With r²SCAN+rVV10, we obtain for one NH3 molecule in a-SiO₂ (at one cell's lowest site, centred 2.28 Å from the nearest atom of the undisturbed glass, closest contact N to Si 2.03 Å, at rest) (remark: a learned potential made the glass) a net charge of the molecule from Bader analysis of 0.06 e, a largest bond distance within the molecule of 1.023 Å, a largest shift in position of a host atom of 0.27 Å and a glass-network distortion energy ΔE_dist of 1.12 eV.